Computed values

compound, symmetry, theory, result
Pd4CuSb, C2/m, r2SCAN, volume 15.3 Å³ per atom
Ba3Al2Bi4, #15, r²SCAN+rVV10 shifted to the HSE06 gap, calculated onset above band gap 0.43 eV; onset of direct absorption at 10 per μm 1.61 eV; direct absorption at 589 nm 30 per μm; efficiency of an ideal solar cell 0.5 μm thick by direct absorption 21.0 %
Sc3MgAg2, #123, r2SCAN, states at the Fermi level per eV per atom of its element (Sc 3d) 1.13; states at the Fermi level per eV per atom of its element (Ag 4d) 0.072
C10H8I3N2Sb, P-1, r²SCAN+rVV10, mean Bader charge (N) -1.36 e; mean Bader charge (H) 0.09 e; mean Bader charge (Sb) 1.28 e; mean Bader charge (C) 0.21 e; mean Bader charge (I) -0.46 e